Calculated properties

compound; symmetry; system; method; remark; result
InAl3P2As2; No. 1; -; RPBE; -; hole eff. mass (directional harmonic avg.) 0.287 m₀
monoclinic indium(II) selenide; -; freestanding sheet, 1-layer-thick film; r2SCAN+D3(BJ); -; hole eff. mass (directional harmonic avg.) 0.630 m₀
AlIn3P2As2; P1; -; r2SCAN; -; "hole eff. mass (directional harmonic avg.) 0.186 m₀; energy relative to the composition-weighted average of In2PAs and Al2PAs in their Cm forms 6.675 meV/atom"
In2Al3As5; Imm2; -; PBE+D3; -; hole eff. mass (directional harmonic avg.) 0.367 m₀
Sn4KP3O12; No. 161; -; PBE; -; hole eff. mass (directional harmonic avg.) 2.232 m₀
ordered Sb2S1.5Se1.5; No. 10; freestanding sheet, 3 monolayers; PBE+D3; doubtful: the gap is so narrow that the bands may be inverted; hole eff. mass (directional harmonic avg.) 0.663 m₀
titanium orthosilicate; No. 26; -; rSCAN; doubtful; hole eff. mass (directional harmonic avg.) 1.706 m₀
ZrHfP2Cl2; No. 6; freestanding sheet, 2 monolayers; PBE+D3(BJ); doubtful; hole eff. mass (directional harmonic avg.) 1.646 m₀
YScInN3; Imm2; -; PBEsol; doubtful; hole eff. mass (directional harmonic avg.) 0.617 m₀
SnGePI; Pmn21; -; rev-vdW-DF2; -; hole eff. mass (directional harmonic avg.) 0.665 m₀
PbSn3Cs4Cl12; No. 229; -; PBE+D3(BJ); -; hole eff. mass (directional harmonic avg.) 0.096 m₀
ordered Hf0.8Zr0.2Se2; No. 12; -; r2SCAN; -; hole eff. mass (directional harmonic avg.) 0.541 m₀
MoSeTe; P-3m1; sheet, 1 layer; LDA; -; hole eff. mass (directional harmonic avg.) 0.855 m₀
HfZrGe2O8; I-4m2; -; PBEsol; -; hole eff. mass (directional harmonic avg.) 2.295 m₀
CdMgCaS3; No. 189; -; BLYP; -; hole eff. mass (directional harmonic avg.) 0.734 m₀
WTeSe; C2/m; sheet, 1 layer; rev-vdW-DF2; -; hole eff. mass (directional harmonic avg.) 0.441 m₀
W2MoS6; No. 8; -; PBE; -; hole eff. mass (directional harmonic avg.) 0.813 m₀
PtSnS2Se2; -; freestanding sheet; PBEsol; -; hole eff. mass (directional harmonic avg.) 0.369 m₀
Bi2Sb2SeSTe4; No. 8; freestanding sheet, 2 monolayers; PBE+D3(BJ); -; hole eff. mass (directional harmonic avg.) 0.428 m₀
CrAl3Cd2S8; No. 166; -; WC; -; "hole eff. mass (directional harmonic avg.) 1.207 m₀; max. atomic spin moment m_s 2.856 Bohr magnetons"
Ge5SSe2Te2; No. 8; -; optB88-vdW; -; hole eff. mass (directional harmonic avg.) 0.085 m₀
SnMg3Si2N6; No. 157; -; PBE+D3; -; "hole eff. mass (directional harmonic avg.) 1.372 m₀; energy relative to the composition-weighted average of MgSnN2 and MgSiN2 in their P3m1 forms -45.36 meV/atom"
MoW3Se4TeS3; No. 6; -; r2SCAN+rVV10; -; hole eff. mass (directional harmonic avg.) 0.829 m₀
ZnLi2SiGeO6; No. 3; -; r2SCAN; -; hole eff. mass (directional harmonic avg.) 2.914 m₀
Na2TaNbO6; R3; -; LDA; doubtful; hole eff. mass (directional harmonic avg.) 4.382 m₀
InAgBr4; No. 14; -; r2SCAN; -; hole eff. mass (directional harmonic avg.) 1.305 m₀
LiNaCs4Sb2Cl12; No. 139; -; PBEsol; -; "hole eff. mass (directional harmonic avg.) 0.327 m₀; energy relative to the composition-weighted average of Cs2LiSbCl6 and Cs2NaSbCl6 in their P4/mmm forms -1.194 meV/atom"
BiSbSe2Te; R-3m; -; PBE+D3(BJ); -; hole eff. mass (directional harmonic avg.) 0.137 m₀
Zn5S4Te; I-4m2; -; PBEsol; -; hole eff. mass (directional harmonic avg.) 0.463 m₀
Bi4Sb4Se6TeS5; Pm; -; PBEsol+D3; doubtful; hole eff. mass (directional harmonic avg.) 0.574 m₀
ordered GeS0.5Se0.5; No. 6; freestanding sheet, 2 monolayers; GLLB-SC; -; hole eff. mass (directional harmonic avg.) 0.361 m₀
InYSi2O7; No. 5; -; revPBE; -; hole eff. mass (directional harmonic avg.) 2.515 m₀